{"compound": "Ni2SiO4", "space_group": "Fd-3m, no. 227", "method": "G0W0 from HSE06", "G0W0/HSE06 lowest spin-allowed direct bandgap [eV]": 6.45, "CBM exchange splitting (G0W0, HSE06 starting point) [eV]": 0.00, "G0W0 quasiparticle band gap with an HSE06 starting point [eV]": 6.45, "valence band edge spin splitting (HSE06+G0W0) [eV]": 0.00}
{"compound": "InVO3", "space_group": "Pnma", "method": "G0W0 from HSE06", "G0W0/HSE06 lowest spin-allowed direct bandgap [eV]": 2.35, "CBM exchange splitting (G0W0, HSE06 starting point) [eV]": 0.00, "G0W0 quasiparticle band gap with an HSE06 starting point [eV]": 2.21, "valence band edge spin splitting (HSE06+G0W0) [eV]": 0.00}
{"compound": "TiV2O4", "space_group": "Fd-3m", "method": "G0W0 from HSE06", "G0W0/HSE06 lowest spin-allowed direct bandgap [eV]": 2.20, "CBM exchange splitting (G0W0, HSE06 starting point) [eV]": 0.00, "G0W0 quasiparticle band gap with an HSE06 starting point [eV]": 2.12, "valence band edge spin splitting (HSE06+G0W0) [eV]": 0.00}
{"compound": "VTiO4", "space_group": "C222_1, no. 20", "method": "G0W0 from HSE06", "G0W0/HSE06 lowest spin-allowed direct bandgap [eV]": 1.62, "CBM exchange splitting (G0W0, HSE06 starting point) [eV]": 0.64, "G0W0 quasiparticle band gap with an HSE06 starting point [eV]": 1.62, "valence band edge spin splitting (HSE06+G0W0) [eV]": 1.59}